PBEsol gives Rb2IrClBr5 (space group I4mm) an electronic DOS in a window of about ±0.4 eV centered on the Fermi energy of 0.634 states/eV per atom, a spin polarisation of the electronic states near the Fermi level of -30.07 % and a largest local spin magnetic moment μ_spin of 0.475 μB.

HSE06 gives neutral copper on the ruthenium site in RuCuO4 (space group Pnc2) (simulation box of 24 atoms) an electronic DOS in a window of about ±0.4 eV centered on the Fermi energy of 0.370 states/eV per atom.

r²SCAN gives neutral gallium on the copper site (next to 7 Cu, 4 Ga and 1 Ge) in Cu4GaGe (space group C2/m) (simulation box of 24 atoms) an electronic DOS in a window of about ±0.4 eV centered on the Fermi energy of 0.214 states/eV per atom.

PBEsol gives a neutral Mg-on-Au antisite in Mg2AuAg (space group P4/mmm) (32-atom cell) an electronic DOS in a window of about ±0.4 eV centered on the Fermi energy of 0.290 states/eV per atom.

r²SCAN+D3(BJ) predicts that Nb2Pt2S6TeSe (space group Cm) has an electronic DOS in a window of about ±0.4 eV centered on the Fermi energy of 0.365 states/eV per atom, a polycrystalline shear modulus in the Voigt-Reuss-Hill approximation of 30.90 GPa, an E_Hill of 77.06 GPa, a ΔH_mix relative to NbPtS3Se (Pm) and NbPtS3Te (Pm) of -6.631 meV/atom, a ν_VRH of 0.247 and a polycrystalline longitudinal sound velocity of 3.709 km s⁻¹.

HSE06 gives a neutral Ca vacancy in CaPdNiAl5 (space group Imm2) (32-atom cell) an electronic DOS in a window of about ±0.4 eV centered on the Fermi energy of 0.322 states/eV per atom.

r²SCAN+D3(BJ) predicts that W3VSe8 (space group P-6m2) has an electronic DOS in a window of about ±0.4 eV centered on the Fermi energy of 0.126 states/eV per atom, a spin polarisation of the electronic states near the Fermi level of -18.36 % and a largest local spin magnetic moment μ_spin of 1.117 μB.

SOGGA predicts that P substituting for N (next to 3 Hf and 3 Nb) in HfNbN2 (space group P-6m2) (1 in 24) has an electronic DOS in a window of about ±0.4 eV centered on the Fermi energy of 0.298 states/eV per atom.

HSE06 predicts that HfZr2 (space group P-62m) has an electronic DOS in a window of about ±0.4 eV centered on the Fermi energy of 0.683 states/eV per atom.

r²SCAN+SOC gives magnesium incorporated on the titanium sublattice in TiWSi (space group Pnma) (1/8 substitution) an electronic DOS in a window of about ±0.4 eV centered on the Fermi energy of 0.374 states/eV per atom.

PBEsol predicts that neutral zinc on the iron site in ScFeZn4 (space group F-43m) (simulation box of 24 atoms) has an electronic DOS in a window of about ±0.4 eV centered on the Fermi energy of 0.321 states/eV per atom, a spin polarisation of the electronic states near the Fermi level of -32.75 %, a total spin magnetic moment of the cell of 0.392 μB and a largest local spin magnetic moment μ_spin of 0.474 μB.

optB88-vdW predicts that NbV4Pt5 (space group P4/mmm) has an electronic DOS in a window of about ±0.4 eV centered on the Fermi energy of 0.838 states/eV per atom.

r²SCAN predicts that magnesium incorporated on the zinc sublattice in Mn6ZnGeN2 (space group P4/mmm) (1/4 substitution) (remark: doubtful) has an electronic DOS in a window of about ±0.4 eV centered on the Fermi energy of 0.504 states/eV per atom, a spin polarisation of the electronic states near the Fermi level of -48.21 %, a total spin magnetic moment of the cell of 56.54 μB and a largest local spin magnetic moment μ_spin of 3.362 μB.

r²SCAN gives a neutral Co vacancy (next to 6 Al and 2 Ga) in Co6GaAl5 (space group Cmmm) (36-atom cell) (remark: doubtful: the average over energy may be far from the value at the Fermi level itself, and can even change the other way) an electronic DOS in a window of about ±0.4 eV centered on the Fermi energy of 0.382 states/eV per atom.

r²SCAN predicts that Ti6CSb2 (space group P-62m) has an electronic DOS in a window of about ±0.4 eV centered on the Fermi energy of 0.841 states/eV per atom.

HSE06 predicts that selenium incorporated on the arsenic sublattice in BaAg4As2 (space group P4_2/mnm) (1/8 substitution) has an electronic DOS in a window of about ±0.4 eV centered on the Fermi energy of 0.146 states/eV per atom.

r²SCAN+SOC gives palladium incorporated on the rhodium sublattice (site 1 of 3) in Sc2Ir3Rh3B4 (space group P2/m) (1/6 substitution) an electronic DOS in a window of about ±0.4 eV centered on the Fermi energy of 0.361 states/eV per atom.

r²SCAN+rVV10 gives a neutral antimony interstitial in La2Ni4AuSb3 (space group P-4m2) (simulation box of 30 atoms) an electronic DOS in a window of about ±0.4 eV centered on the Fermi energy of 0.503 states/eV per atom.

WC predicts that aluminum incorporated on the silicon sublattice in TiNi2Si2 (space group I4/mmm) (25% Al-doped) has an electronic DOS in a window of about ±0.4 eV centered on the Fermi energy of 0.743 states/eV per atom.

rVV10 gives niobium incorporated on the hafnium sublattice in 1T-hafnium ditelluride (space group P-3m1) (1/9 substitution) an electronic DOS in a window of about ±0.4 eV centered on the Fermi energy of 0.367 states/eV per atom.

HSE06 predicts that B1 zirconium nitride has an electronic DOS in a window of about ±0.4 eV centered on the Fermi energy of 0.275 states/eV per atom.

PBEsol predicts that nickel incorporated on the iron sublattice in D019 Fe3Ge (5.56% Ni-doped) has an electronic DOS in a window of about ±0.4 eV centered on the Fermi energy of 0.872 states/eV per atom, a spin polarisation of the electronic states near the Fermi level of -25.20 %, a total spin magnetic moment of the cell of 35.13 μB and a largest local spin magnetic moment μ_spin of 2.149 μB.

r²SCAN gives a neutral missing indium atom (site 1 of 2) in Rh4NiZnIn2 (space group P4/mmm) (simulation box of 32 atoms) an electronic DOS in a window of about ±0.4 eV centered on the Fermi energy of 0.587 states/eV per atom, a spin polarisation of the electronic states near the Fermi level of -30.75 %, a total spin magnetic moment of the cell of 9.46 μB and a largest local spin magnetic moment μ_spin of 1.163 μB.

OFR2 gives tin incorporated on the arsenic sublattice in Ba2As (space group I4/mmm) (1/10 substitution) an electronic DOS in a window of about ±0.4 eV centered on the Fermi energy of 0.510 states/eV per atom.